{"compound": "rhombohedral PrKS2", "space_group": "R-3m, rhombohedral", "system": "-0.8% biaxial strain in the (0001) plane", "method": "PBEsol", "remark": "doubtful: the cell may not be fully relaxed", "mean distance to the closest neighbouring atom [Å]": 2.899, "minimum first-shell coordination distance d_min of S [Å]": 2.804, "largest S–ligand distance in the first coordination shell [Å]": 2.804}
{"compound": "orthorhombic Y3Ba7C2", "space_group": "Cmmm, orthorhombic", "system": "on the lattice of Ba7Y3O2", "method": "PBEsol", "mean distance to the closest neighbouring atom [Å]": 2.953, "mean C-site bond distance (CN = 6) [Å]": 2.807}
{"compound": "CrPt5", "space_group": "Pm", "system": "on the lattice of CrAu5", "method": "PBEsol", "mean distance to the closest neighbouring atom [Å]": 2.757, "mean Pt-site bond distance (CN = 12) [Å]": 2.877}
{"compound": "monoclinic NbYPb2O6", "space_group": "C2/m, monoclinic", "system": "on the lattice of Pb2LaNbO6", "method": "r2SCAN", "mean distance to the closest neighbouring atom [Å]": 2.136, "mean Y-site bond distance (CN = 6) [Å]": 2.319}
{"compound": "CuSiP2", "space_group": "I-42d", "system": "-3.6% uniaxial strain along [100], other dimensions held", "method": "r2SCAN", "mean distance to the closest neighbouring atom [Å]": 2.226, "minimum first-shell coordination distance d_min of Si [Å]": 2.233, "largest Si–ligand distance in the first coordination shell [Å]": 2.239}
{"compound": "orthorhombic Pd4FeV", "space_group": "Cmmm, orthorhombic", "system": "on the lattice of NbFePd4", "method": "PBEsol", "remark": "doubtful", "mean distance to the closest neighbouring atom [Å]": 2.648, "mean V-site bond distance (CN = 12) [Å]": 2.680}
{"compound": "orthorhombic Ga4CuIrBa2", "space_group": "Amm2, orthorhombic", "system": "on the lattice of Ba2IrCuAl4", "method": "r2SCAN", "mean distance to the closest neighbouring atom [Å]": 2.733, "mean Ga-site bond distance (CN = 6) [Å]": 2.677}
{"compound": "rhombohedral ordered Al0.5In0.5S", "space_group": "R-3m, rhombohedral", "system": "on the lattice of ScInS2", "method": "r2SCAN", "mean distance to the closest neighbouring atom [Å]": 2.704, "mean Al-site bond distance (CN = 6) [Å]": 2.516}
{"compound": "NaCaPbNbO6", "space_group": "F-43m", "system": "on the lattice of NaSrPbNbO6", "method": "HSE06", "mean distance to the closest neighbouring atom [Å]": 2.160, "mean Ca-site bond distance (CN = 12) [Å]": 2.883}
{"compound": "rhombohedral In7Te10", "space_group": "R32, rhombohedral", "system": "+1.5% biaxial strain in the (0001) plane, other dimensions held", "method": "r2SCAN", "mean distance to the closest neighbouring atom [Å]": 2.795, "minimum first-shell coordination distance d_min of Te [Å]": 2.744, "largest Te–ligand distance in the first coordination shell [Å]": 2.877}
{"compound": "lithium niobate-type ZnGeO3", "system": "-2.4% biaxial strain in the (11-20) plane, other dimensions held", "method": "r2SCAN", "mean distance to the closest neighbouring atom [Å]": 1.867, "minimum first-shell coordination distance d_min of O [Å]": 1.843, "largest O–ligand distance in the first coordination shell [Å]": 1.952}
{"compound": "monoclinic ordered Mg0.5Hg0.25Zn0.25S", "space_group": "Cm, monoclinic", "system": "on the lattice of Cd2HgZnS4", "method": "HSE06", "mean distance to the closest neighbouring atom [Å]": 2.461, "mean Mg-site bond distance (CN = 4) [Å]": 2.499}
{"compound": "triclinic C15H26O3S", "space_group": "P1, triclinic", "system": "at 1 GPa", "method": "rVV10", "mean distance to the closest neighbouring atom [Å]": 1.125, "minimum first-shell coordination distance d_min of O [Å]": 0.987, "largest O–ligand distance in the first coordination shell [Å]": 1.552}
{"compound": "LaRu2SiP", "space_group": "I4mm", "system": "on the lattice of SrRu2SiP", "method": "PBEsol", "mean distance to the closest neighbouring atom [Å]": 2.522, "mean La-site bond distance (CN = 22) [Å]": 3.455}
{"compound": "tetragonal Pd6SiSb", "space_group": "P4/mmm, tetragonal", "system": "on the lattice of Ni6SiSb", "method": "PBEsol", "mean distance to the closest neighbouring atom [Å]": 2.485, "mean Pd-site bond distance (CN = 12) [Å]": 2.528}
{"compound": "orthorhombic WVO4", "space_group": "Pmc2_1, orthorhombic", "system": "on the lattice of TiVO4", "method": "r2SCAN", "mean distance to the closest neighbouring atom [Å]": 1.913, "mean W-site bond distance (CN = 6) [Å]": 1.980}